DFT results

vacancy-compensated Ba-doped ZrO2 (monoclinic, P21/c) with 3.12% Ba on cation sites and 1.56% vacancies on O sites, clamped to the polar phase's (001) plane at +1% biaxial strain, in its own lowest orientation, one quasi-random Zr31BaO63 cell; r²SCAN+rVV10; mean Bader charge of Ba 1.54 e; mean Bader charge of Zr 2.68 e; mean Bader charge of O -1.34 e
Hf0.75Zr0.25O2 (polar orthorhombic Pca2₁) doped with Ba on 3.12% of the cation sublattice and charge-balanced by vacancies on 1.56% of O sites, stress-free, one quasi-random Hf23Zr8BaO63 cell; r²SCAN+rVV10; mean Bader charge of Ba 1.53 e; mean Bader charge of Hf 2.73 e; mean Bader charge of Zr 2.68 e; mean Bader charge of O -1.36 e
vacancy-compensated Ba-doped ZrO2 (monoclinic, P21/c) with 9.38% Ba on cation sites and 4.69% vacancies on O sites, stress-free, one quasi-random Zr29Ba3O61 cell; r²SCAN+rVV10; mean Bader charge of Ba 1.55 e; mean Bader charge of Zr 2.66 e; mean Bader charge of O -1.34 e
polar orthorhombic (Pca21) HfO2 with Ba on 3.12% of the cation sites and compensating vacancies on 1.56% of the O sites, clamped to the polar phase's (001) plane at +1% biaxial strain, in its own lowest orientation, one quasi-random Hf31BaO63 cell; r²SCAN+rVV10; mean Bader charge of Ba 1.53 e; mean Bader charge of Hf 2.73 e; mean Bader charge of O -1.36 e
polar orthorhombic (Pca21) ZrO2 with Ba on 6.25% of the cation sites and compensating vacancies on 3.12% of the O sites, (111) film at +2% biaxial strain, one quasi-random Zr30Ba2O62 cell; r²SCAN+rVV10 (remark: the polar phase is strongly distorted); mean Bader charge of Ba 1.55 e; mean Bader charge of Zr 2.68 e; mean Bader charge of O -1.35 e
Ba-doped Pbcn HfO2 (3.12 cat.% Ba) with compensating O vacancies on 1.56% of O sites, stress-free, one quasi-random Hf31BaO63 cell; r²SCAN+rVV10; mean Bader charge of Ba 1.55 e; mean Bader charge of Hf 2.73 e; mean Bader charge of O -1.37 e
tetragonal (P42/nmc) phase of Hf0.5Zr0.5O2 doped with Ba on 3.12% of cation sites, with 1.56% of the O sites vacant for charge compensation, clamped to the polar phase's (001) plane at -3% biaxial strain, in its own lowest orientation, one quasi-random Zr16Hf15BaO63 cell; r²SCAN+rVV10 (remark: the tetragonal cell is distorted, and is tetragonal only on average); mean Bader charge of Ba 1.53 e; mean Bader charge of Hf 2.72 e; mean Bader charge of Zr 2.69 e; mean Bader charge of O -1.35 e
monoclinic P21/c HfO2 co-doped with Ba (6.25%) and Mo (6.25%) on the cation sublattice, stress-free, one quasi-random Hf28Ba2Mo2O64 cell; r²SCAN+rVV10; mean Bader charge of Ba 1.55 e; mean Bader charge of Hf 2.72 e; mean Bader charge of Mo 2.88 e; mean Bader charge of O -1.33 e